DFT results

Task: estimate the r2SCAN+U+rVV10 result for Cs3V2Br9 (P6_3/mmc).
Answer: magnetization 0.10 T

Q: What does r2SCAN and r2SCAN+rVV10 give for AgGaTeSe (Cc)?
A: The ωLO,max is 255 1/cm.

Q: What does r2SCAN and r2SCAN+rVV10 give for La3CuGeSe7 (P6_3)?
A: The ordinary refractive index is 2.838 and the refractive index nc (E ∥ c) is 2.796.

Q: What does r2SCAN+rVV10 give for MgGa2Te4 (I422) (remark: has imaginary modes; may be too low, without LO-TO splitting)?
A: The upper limit of the phonon spectrum is 245 1/cm.

Q: What does r²SCAN give for BaRu6O12 (P4/n) (at 600 K)?
A: The median MFP of heat-carrying phonons is 17 nm, the median speed of heat-carrying phonons is 2.6 km s⁻¹ and the median lifetime of heat-carrying phonons is 6.9 ps.

Task: estimate the r2SCAN with spin–orbit coupling result for holes in GaAl3As4 (P-43m).
Answer: S (900 K, doping 1e+18 cm⁻³) 674 μV K⁻¹, S (900 K, doping 1e+19 cm⁻³) 476 μV K⁻¹, S (900 K, doping 1e+20 cm⁻³) 285 μV K⁻¹ and S (900 K, doping 1e+21 cm⁻³) 129 μV K⁻¹

Task: estimate the r²SCAN result for InB3O6 (C2).
Answer: elastic stiffness C11 124 GPa, elastic stiffness C12 100 GPa, elastic stiffness C13 85.3 GPa, elastic stiffness C22 99.3 GPa, elastic stiffness C23 73.5 GPa and elastic stiffness C33 245 GPa

Q: What does r²SCAN give for the O 1s core level of Ba3V2O8 (R-3m) (reference: IrO2, in space group 136)?
A: The core-level binding energy referenced to the VBM is 527.63 eV, the core-level shift is -2.37 eV, the initial-state BE shift is -3.73 eV and the final-state relaxation component of ΔBE is 1.36 eV.